Simulation summary

ZrNbO4 (zirconium niobium oxide) in P-4m2 was studied in DFT-PBEsol, where its ΔH_f equals -3.0 eV per atom.

Within DFT-PBEsol, HfSiC2 in Cm (remark: doubtful: the k-points may have missed a band edge, or a crossing of bands) is found to have a conduction-band effective mass of 0.56 m₀.